compound & theory & conduction band discontinuity ΔE$_c$ (positive if higher in W0.75Mo0.25S2) [eV] \\
\hline
monolayer W$_{0.75}$Mo$_{0.25}$S$_2$ stacked on monolayer In2Se3-oct & r2SCAN+rVV10 with HSE06 band edges & 1.35 \\